Computed values

Crystal & Functional & Remark & Result \\
\hline
HfN(100)/RuAs2(101) & r²SCAN+rVV10 with HSE06 band edges & this method failed a lab check: a barrier's change between two metals on one substrate & n-type barrier height 0.634 eV; p-type barrier height 0.364 eV \\
AlGaSb2(110) covered by IrSi & r²SCAN with HSE06 band edges & this method failed a lab check: a barrier's change between two contacts on one III–V crystal; this method failed a lab check: a barrier's change between two nitrides or other such compounds on Si or Ge & n-type barrier height 0.481 eV; p-type barrier height 0.366 eV \\
WS2(0001)/AlInN2(110) [wurtzite (10-10)] heterojunction, fit 2 & r²SCAN+rVV10 with HSE06 band edges & - & VBM of WS2 relative to AlInN2 0.212 eV; CBM of WS2 relative to AlInN2 -0.799 eV \\
LaCu2(10-11)/Sc3InN(100) junction, fit 2 & r²SCAN+rVV10 & - & work of separation W_sep 2.02 J/m²; closest atomic contact across the interface 2.08 angstrom; contact potential difference V_CPD -0.297 eV \\